When a near-interfacial O_i defect in the SiO2-on-4H-SiC(11-20) structure (3.5 Å past interface 1 into the amorphous SiO2, for q = +1 bound to 1 O + 1 Si, for q = -2 bound to 2 Si) is calculated with HSE06 (remark: one site in one model; the defect moves or rebonds away from this site; not converged with the cell's size; this method missed its lab check), the effective correlation energy U for defect charge q = 0 is 2.71 eV.
We ran HSE06 on r2SCAN geometries on an extra Mg atom in borosilicate glass with four B to 15 Si (charge state +1, E_F at midgap, averaged over the lowest-energy site of each cell) (remark: not checked against measurements; the glass is a bond-switching model) and found that its solution energy relative to a free magnesium atom is -0.95 eV.